Calculated properties

Ce2Se2BrCl (P-4m2), +1% uniaxial strain along [001] by PET-OMat-S (machine-learned potential) => average volume per atom 26 Å³/atom
C₄H₁₀N₄Se₂ (P2₁/c) by HSE06+D3 => average volume per atom 11 Å³/atom
Sc2TaNbO8 (Pnc2) by MACE-MPA-0 (machine-learned potential) => average volume per atom 12 Å³/atom
InO₃Sb (Pnma) by PET-OMAD-S (machine-learned potential) => average volume per atom 13 Å³/atom